Calculated properties

* bare Si(100), with buckled dimers (p(2×2)), one impact of a neutral 25 eV Kr atom, incident along the normal, aimed at a point 0.1 Å from the highest Si atom, on a line that passes 0.10 Å from Si at the top and 1.82 Å from Si 1.4 Å below the top, slab at 0 K, depths below the host's highest atom, negative above it: r²SCAN molecular dynamics (remark: one trajectory, not a mean) gain in potential energy (at 69.8 fs) 10.99 eV, gain in potential energy (at 121.3 fs) 17.05 eV, gain in potential energy (at 205.3 fs) 14.35 eV, gain in potential energy (at 304.3 fs) 12.09 eV, gain in potential energy (at 358.3 fs) 10.96 eV, gain in potential energy (at 400.3 fs) 11.51 eV
* pristine Al(111) after an uptake of 4.8 Br atoms nm⁻², recoil ejection of AlBr2 from the surface, 4.764 eV recoil along the outward surface normal applied to AlBr2 as a unit, 1 Al-Al and 1 Al-Br surface bonds, Al 0.98 Å beneath the topmost atom, 0.83 nm² supercell, T = 0 K, single MD trajectory: r²SCAN molecular dynamics gain in potential energy (at 23.44 fs) 0.32 eV, gain in potential energy (at 50.71 fs) 0.80 eV, gain in potential energy (at 77.98 fs) 1.33 eV, gain in potential energy (at 105.25 fs) 1.82 eV, gain in potential energy (at 144.21 fs) 2.33 eV, gain in potential energy (at 194.86 fs) 2.84 eV
* clean Si0.5Ge0.5(100)-p(2×2) surface with buckled dimers, one impact of a neutral 50 eV Ar atom, incident 55° off normal, on a line 1.65 Å from Ge at the top and 1.99 Å from Ge 1.5 Å below the top, slab at 0 K, depth measured down from the highest host atom, negative above it: r²SCAN molecular dynamics (remark: one trajectory, not a mean) gain in potential energy (at 26.7 fs) 4.18 eV, gain in potential energy (at 31.1 fs) 2.99 eV, gain in potential energy (at 42.9 fs) 10.73 eV, gain in potential energy (at 50.1 fs) 9.95 eV, gain in potential energy (at 75.9 fs) 9.37 eV, gain in potential energy (at 96.2 fs) 6.93 eV
* rearranged amorphous Si3N4 with NH2 and NH groups, one impact of a neutral 5 eV Cl atom, normal incidence (θ = 0°), target point 0.1 Å from the highest Si atom, passing 0.60 Å from H 0.7 Å above the top and 0.66 Å from N at top level, slab held at 0 K, depth below the uppermost host atom (negative values above it): r²SCAN molecular dynamics (remark: the total energy wasn't well conserved; one trajectory, not a mean; a learned potential made the glass) gain in potential energy (at 99.2 fs) 2.90 eV, gain in potential energy (at 115.4 fs) 2.73 eV, gain in potential energy (at 156.1 fs) 1.00 eV, gain in potential energy (at 196.1 fs) 1.52 eV, gain in potential energy (at 236.7 fs) 0.97 eV, gain in potential energy (at 277.3 fs) 1.36 eV
* monoclinic HfO2(-111), bare before 3.1 nm⁻² of HCl was added, recoil ejection of HfCl from the surface, HfCl with 5 Hf-O bonds to the surface given 25.35 eV of translational energy straight out along the normal, its Hf starting 2.47 Å under the highest atom, single run in a 1.31 nm² cell at 0 K: r²SCAN molecular dynamics gain in potential energy (at 11.8 fs) 1.57 eV, gain in potential energy (at 22.3 fs) 3.44 eV, gain in potential energy (at 34.3 fs) 5.59 eV, gain in potential energy (at 47.8 fs) 8.52 eV, gain in potential energy (at 62.8 fs) 9.94 eV, gain in potential energy (at 80.8 fs) 12.39 eV
* α-quartz SiO2(0001) with 9.7 geminal silanols per nm², after adding 2.8 HF per nm², one impact of a neutral 25 eV Ar atom, incident along the normal, on a line that passes 1.49 Å from H 2.4 Å above the top and 1.65 Å from O 1.6 Å above the top, slab at 0 K, depths below the host's highest atom, negative above it: r²SCAN molecular dynamics (remark: the total energy wasn't well conserved; one trajectory, not a mean) gain in potential energy (at 38.4 fs) 9.17 eV, gain in potential energy (at 39.9 fs) 9.71 eV, gain in potential energy (at 81.2 fs) 15.17 eV, gain in potential energy (at 158.7 fs) 12.98 eV, gain in potential energy (at 250.9 fs) 9.11 eV, gain in potential energy (at 304.8 fs) 8.73 eV
* bare MgO(100), one impact of a neutral 25 eV Ar atom, incident along the normal, aimed at a point 0.1 Å from the highest atom, which is O, on a line that passes 0.09 Å from O at the top and 0.10 Å from Mg 2.1 Å below the top, slab at 0 K, depths below the host's highest atom, negative above it: r²SCAN molecular dynamics (remark: the total energy wasn't well conserved; one trajectory, not a mean) gain in potential energy (at 188.4 fs) 9.46 eV
* pristine Ge(100) in the p(2×2) asymmetric-dimer structure, one impact of a neutral 25 eV Ar atom, 0° incidence, line of flight 0.78 Å from Ge located 3.0 Å under the top and 1.28 Å from Ge located 4.4 Å under the top, surface temperature 0 K, depths relative to the host's highest atom, below positive: r²SCAN molecular dynamics (remark: one trajectory, not a mean) gain in potential energy (at 540.5 fs) 8.51 eV